Calculated properties

Compound & Symmetry & Case & Functional & Remark & Electromigration wind-force coefficient K, Z*_wind × ρ, with j parallel to the jump vector (negative = force in the direction of electron flow) [μΩ cm] \\
\hline
Al₈Mo₃ intermetallic & #12 & jump of one matrix molybdenum atom into an adjacent vacant molybdenum site, 3.63 Å hop between equivalent Mo 2a sites, jump vector (0, -1, 0) in fractional coordinates, β = 101° & RPBE + a wind-force scattering model & the same calculation in r2SCAN missed its lab check; may be far off, as the crystal has few carriers; rough, as the atom's moment jumps along the path; rough, as its electronic state may switch along the path; not relaxed in its magnetic state; another atom leaves its site on the way; its sign is often wrong in transition metals & 2545 \\
Ta & Im-3m & jump of one solute V atom into a neighboring Ta vacancy, 2.86 Å jump with fractional vector 0.5, 0.5, 0.5 & r2SCAN + a wind-force scattering model & this method missed its lab check; not relaxed in its magnetic state; its sign is often wrong in transition metals & 105 \\